First-principles data

BaPr2FeS5 (barium praseodymium iron sulfide) [I4/mcm]; DFT-r2SCAN; max. spin moment in a sphere (excl. 4f moments) 3.24 μB
Rh5Si2B [Pbam]; DFT-r2SCAN; 4d-projected local density of states at the Fermi level per eV per rhodium atom 0.52; 3p-projected local density of states at the Fermi level per eV per silicon atom 0.087; 2p-projected local density of states at the Fermi level per eV per boron atom 0.077
AgAuHF6 [P1]; DFT-r2SCAN; net spin moment 0.00 μ_B/atom
CsKHgBr4 (cesium potassium mercury bromide) [P2_1/m]; r2SCAN+rVV10; average electron effective mass 0.58 m_e
Hf2CuAs3 [P-4m2]; DFT-r2SCAN; small-sphere absorption in water over the 400–700 nm range 16 μm²/μm³; small-sphere absorption in water over the 700–1350 nm range 5.7 μm²/μm³
V6FeGa [Pm-3]; DFT-r2SCAN; intraband plasma frequency 3.10 eV; r.m.s. Fermi speed 2.73 ×10⁵ m/s; electrical resistivity times electron MFP 15.0 ×10⁻¹⁶ Ω m²; current spin polarisation P -28 %
Ta-Ni-Cu compound Ta2Ni9Cu [P4/mmm]; DFT-r2SCAN; bulk modulus 228 GPa
Ba-Pd-Ag compound Ba5PdAg [P2_1/m]; DFT-r2SCAN; volume 48.5 Å^3/atom